First-principles data

We ran ωB97M-V/SMD//B3LYP-D4 on the first transition state in the aqueous cleavage of the Si-N bond of Si(OH)3-NH2 (a cluster model of silicon nitride) by OH⁻ (3 further explicit waters, etchant at 1 mol/L, associative path; at this point: Si-O forms) and found that its Wiberg bond order (WBO) of the silicon–nitrogen bond to the leaving group is 0.74, its IAO-derived charge of the silicon center is 1.87 e, its IAO atomic charge on the departing N atom is -1.02 e and its Wiberg index for the partially formed Si-O bond is 0.17.

When the reaction SiH3CH3(g) → SiH3* + CH3* (dissociative adsorption) at two bonded surface atoms (bare Si and bare Si) on otherwise H-covered Si(110) (1.25 nm² cell) is calculated with transition-state theory on HSE06-D3(BJ)//r²SCAN+rVV10 with a ωB97M-V cluster correction (remark: r2SCAN+rVV10 missed its lab check on barriers), the lg(k/s⁻¹), adsorbed state → TS, at 800 °C is 5.8 and the lg(k/s⁻¹), adsorbed state → TS, at 1000 °C is 6.8.

When Co(CH$_2$CHCH$_2$)* + H* → Co* + CH$_3$CHCH$_2$* on CoAl(110) (mixed Al/Co termination) is calculated with rev-vdW-DF2 (remark: this method puts whole depositions too far uphill; the program warned about an electronic state), the reaction energy relative to isolated adsorbed species, without coadsorbate interactions is 0.18 eV.

When amorphous Ru80P20 (melt-quenched, atoms at rest) is calculated with r²SCAN + Kubo-Greenwood on PBEsol geometries (remark: this method missed its lab check on glasses; a learned potential made the glass), the electrical resistivity in the T → 0 limit is 129 μΩ-cm.

We ran HSE06 (relaxed in HSE06) on an interstitial N$_2$ molecule in a-InGaZnO of composition In:Ga:Zn = 10:1:1 (E$_F$ = E$_{CBM}$, with respect to N$_2$(g), site bordering a void, geometry at charge 0: N$_2$ molecule, one N with d(N–In) = 2.61 Å, the other without metal bonds) (remark: a learned potential made the glass; not checked against measurements; without dispersion; one site in one model) and found that its formation energy of the defect in the 0 charge state is 1.82 eV.

We ran r²SCAN+rVV10 on a freestanding (101)-oriented HfO$_2$ thin film 8 cation layers thick, cut from the ferroelectric orthorhombic Pca2_1 phase (polar c axis, coverage of 3 H$_2$O per 36 Å² on each face) (remark: not checked against measurements; it may have no barrier to the lower form; only metastable) and found that its interlayer relaxation between cation layers 7 and 8 relative to the bulk (numbered from the positive polar surface) is 2.7 %.

When a surface Ni atom (bonded to 6 Al and 4 Ni, and to Si of the adsorbate; 0.1 Å below the adsorbate-free surface's top heavy atom) beside reacted SiMeCl3 (split into CH3Cl2Si (on Ni) and Cl (on Al and Ni)) on bare (110) face of NiAl (areal coverage of 1.08 per square nanometer) is calculated with r²SCAN+rVV10 (remark: other products may be lower), the minimum Ni–Al bond length is 2.43 Å, the distance from Ni to its farthest bonded Al neighbor is 2.51 Å, the Ni-Ni bond length (min) is 2.80 Å, the max. Ni-Ni bond distance is 2.95 Å and the Ni(surface)-Si(adsorbate) bond distance is 2.18 Å.

When (cyclopentadienyl)tris(dimethylamido)hafnium adsorbed on a full inhibitor layer of 3-hexyne (bound by hexyne → C6H9* + ½ H2; 3.2 per nm²) on Ru (0001), bare (cell footprint 1.57 nm²) is calculated with r²SCAN+rVV10, the shortest distance from the molecule's Hf to an inhibitor's H is 3.17 Å, the height of the precursor Hf atom above the topmost heavy atom of the undisturbed layer is 3.1 Å and the net Bader charge on the adsorbed molecule is 0.01 e.

When a Ga atom (neighbours O at 1.88, 1.91, 1.94, 1.95 and 2.06 Å; nearest metal Ga at 2.71 Å) in amorphous-phase Ga$_2$O$_3$ (sample 4, generated by quenching, no defect introduced) is calculated with LAK ΔSCF on r²SCAN geometries (remark: not checked against measurements; a learned potential made the glass), the Ga 2p chemical shift in binding energy, referenced to the average of all Ga sites in the defect-free film is 0.09 eV.

We ran rev-vdW-DF2 on splitting of chemisorbed CH$_3$O into adsorbed CH$_3$ and an oxygen adatom on Si-terminated WSi$_2$(112) with the tetragonal structure (remark: the surface itself rearranges) and found that its C-O bond length in the transition state (breaking bond) is 2.25 Å, its magnitude of the imaginary vibrational wavenumber at the saddle point, slab kept rigid is 277 1/cm, its q$_{ads}$(TS), net Bader charge is -1.38 e and its zero-point energy contribution to the forward activation barrier is -0.16 eV.

When a Si atom (in Cl2Si; bonded to 2 Cl, and to O and Ir of the surface) of reacted Si2Cl6 (split into Cl2Si (on Ir and O), Cl3OSi (with O from the slab, on Ir) and Cl (on Ir)) on Ir(111) surface with a 1/4 ML (2×2) oxygen overlayer in fcc hollow sites (areal coverage of 0.98 per square nanometer) is calculated with r²SCAN on r²SCAN+rVV10 geometries (remark: other products may be lower), the initial-state Bader charge of Si (no core hole) is 2.52 e, the net Bader charge of the core-ionized silicon atom, core-hole charge included is 1.79 e and the adsorbate's uptake of Bader electrons in response to core ionisation (overstates the charge transfer) is 1.30.

When the gas-phase reaction W(CO)5(PEt3) → W(CO)5 + PEt3 is calculated with a collision-limit estimate on ωB97M-V//PBE0-D3(BJ) (remark: not checked against measurements), the upper bound on log10(k∞/s⁻¹) at 200 °C is -5.7, the upper bound on log10(k∞/s⁻¹) at 300 °C is -1.2 and the upper bound on log10(k∞/s⁻¹) at 400 °C is 1.9.

We ran r²SCAN + a Boltzmann size-effect model on Ti2InC (P63/mmc) ((11-20) top surface, current in that plane and perpendicular to [1-100], single crystal with fully diffuse surfaces) (remark: not checked against measurements; its bulk resistivity comes from a calculation that missed its lab check) and found that its 295 K resistivity of a square nanowire, 5 nm × 5 nm cross-section is 131 μΩ-cm, its 295 K resistivity of a square nanowire, 10 nm × 10 nm cross-section is 94.7 μΩ-cm and its 295 K resistivity of a square nanowire, 20 nm × 20 nm cross-section is 71.7 μΩ-cm.

We ran HSE06 on the $\mathrm{V_{Si}}$ defect in beta-SiC (3C polytype, charge +1, spin 1/2, about C2v symmetry, nucleus: Si with 4 C at 1.87 to 1.90 Å, 3.72 Å from the atom with the most spin, mean of 2 alike) (remark: a lower, rearranged state exists; the state is in doubt; may be spin-contaminated; the isotropic part lacks core polarization) and found that its eigenvalue of A(²⁹Si) closest to zero is -9.27 MHz, its intermediate-magnitude principal value of the ²⁹Si hyperfine tensor is -9.41 MHz and its silicon-29 hyperfine interaction along the principal axis of strongest coupling is -13.0 MHz.

We ran DLPNO-CCSD(T)/CBS//B3LYP-D4 plus ωB97M-V/SMD solvation with no outer waters and a literature proton hydration energy on the acid–base equilibrium [Ga(HO$_2$)(H$_2$O)$_5$]²⁺ ⇌ H⁺ + [Ga(HO$_2$)(OH)(H$_2$O)$_4$]⁺ in aqueous medium (ligand, in any protonation state: peroxide) (remark: the same calculation in ωB97M-V/SMD missed its lab check; the method's mean absolute error on like measurements is 4.4 log units) and found that its pKa (25 °C) is -0.6.

We ran HSE06 on polar o-HfO$_2$ with 6.25% of the cations replaced by Yb and 1.56% of the O sites left vacant as compensation (cell and ions relaxed to zero stress, single Hf$_{30}$Yb$_2$O$_{63}$ SQS cell, single-domain state, 1 along the long axis, 3 along P measured from the fluorite phase) (remark: not checked against measurements) and found that its piezoelectric coefficient d$_{33}$ is -1.5 pm/V, its piezoelectric coefficient d$_{31}$ is -3.3 pm/V, its piezoelectric coefficient d$_{32}$ is -1.6 pm/V, its piezoelectric coefficient d$_{15}$ is -3.2 pm/V, its piezoelectric coefficient d$_{24}$ is 5.6 pm/V and its effective d33,f of a film clamped by its substrate, along c is -2.89 pm/V.

We ran transition-state theory on CCSD(T)//PBE0-D3(BJ) on the gas-phase reaction Al(tBu)3 → AlH(tBu)2 + Me2C=CH2 (remark: not checked against measurements) and found that its log10 of the first-order rate coefficient at the high-pressure limit, in s⁻¹, at 200 °C is -1.3, its log10 of the first-order rate coefficient at the high-pressure limit, in s⁻¹, at 300 °C is 1.2 and its log10 of the first-order rate coefficient at the high-pressure limit, in s⁻¹, at 400 °C is 3.0.

We ran r²SCAN+rVV10 on the ligand transfer F* + Si(CH3)4 → CH3* + SiF(CH3)3, which hands CH3 to a top Zr atom (originally bonded to 6 F) on (100) crystal plane of beta-phase ZrF$_4$, as a surface (simulation cell with a 1.54 nm² cross-section parallel to the surface) (remark: not checked against measurements) and found that its energy of adsorption before the reaction step (negative if bound) is -0.54 eV, its ΔE$_r$ from isolated reactants to desorbed products is 0.72 eV, its reaction energy from the separated reactants to the adsorbed products, before desorption is -0.27 eV and its desorption energy of the product molecule is 0.99 eV.

We ran r²SCAN on orthorhombic antipolar ZrO$_2$ (space group No. 61, Pbca) containing nickel on 6.25% of its cation sites and charge-balancing oxygen vacancies on 3.12% of its O sites (σ = 0, single SQS configuration, Zr$_{30}$Ni$_2$O$_{62}$) (remark: not checked against measurements) and found that its shortest cell edge in the pseudocubic setting is 5.039 Å, its intermediate pseudocubic lattice parameter is 5.113 Å and its long-axis lattice parameter of the pseudocubic cell is 5.247 Å.

We ran scalar-relativistic r²SCAN on the Na–Br pair (neutral atoms, isolated) (lowest-energy electronic solution found) and found that its highest occupied molecular orbital (HOMO) energy at r = 1.8 Å is -5.64 eV and its highest occupied molecular orbital (HOMO) energy at r = 2 Å is -5.90 eV.

When a $\mathrm{Hf_{Si}}$-$\mathrm{V_{O}}$ pair in alpha-quartz SiO$_2$ (P3$_2$21) (M$_{tot}$ = 1 μ_B at q = +1, M$_{tot}$ = 0 μ_B at q = 0) is calculated with r²SCAN (remark: one charge is never the lowest (negative U); such values missed their lab check), the PL FWHM (0 K, electron capture, initial charge +1) is 0.69 eV.

We ran detailed balance with unit sticking on RPBE//rev-vdW-DF2 on atomic I adsorbed on Al-terminated θ-CuAl2(001) (remark: the same calculation in rev-vdW-DF2 missed its lab check on binding energies) and found that its log10 of the thermal desorption rate constant k$_{des}$ in s⁻¹ at 200 °C is -11.1, its log10 of the thermal desorption rate constant k$_{des}$ in s⁻¹ at 300 °C is -6.8 and its log10 of the thermal desorption rate constant k$_{des}$ in s⁻¹ at 400 °C is -3.7.

We ran transition-state theory on optB88-vdW//r²SCAN+rVV10 on the reaction RuO4 → RuO4* (between the inhibitors) at a full inhibitor layer of acetylacetone (enol) (bound by Hacac → C5H7O2* + ½ H2; 3.4 per nm²) on bare TiN(100) (1.78 nm² cell, gas at 10 Pa) (remark: not checked against measurements; each molecule is taken to wait as the bound ion; from a constrained structure, not a true saddle; its electronic state is in doubt; the adsorbed precursor is ionized, so this holds only at about one per cell; the top may be a constrained point on the way into the layer; with estimated vibrations) and found that its k$_B$ T² d ln k/dT for the reaction from the adsorbed state at 250 °C is 1.06 eV and its base-10 logarithm of the unimolecular rate constant from the adsorbed state in s⁻¹ at 250 °C is 1.8.

We ran transition-state theory on optB88-vdW//r²SCAN+rVV10 on (cyclopentadienyl)tris(dimethylamido)hafnium adsorbed on a full inhibitor layer of octylphosphonic acid (bound by OctPO3H2 → PC8H18O3* + ½ H2; 5.4 per nm²), less one molecule per cell, on W (110), bare (1.48 nm² slab cell, gas phase at 10 Pa) (remark: not checked against measurements; the reference layer relaxed to a lower form; with estimated vibrations) and found that its log10 of the equilibrium site occupancy (fraction of sites) by the intact molecule at 250 °C, neglecting reactions is -7.4.